BaSmIr in No. 129 by r2SCAN (remark: 4f moments left out) -> net magnetic moment μ 0.0 μ_B/atom
RuB3 in P-6m2 by PBEsol -> net magnetic moment μ 0.0 μ_B/atom
BaCa(CO3)2 in No. 148 by r2SCAN -> net magnetic moment μ 0.0 μ_B/atom
HfNiIr2 in No. 63 by r2SCAN -> net magnetic moment μ 0.0 μ_B/atom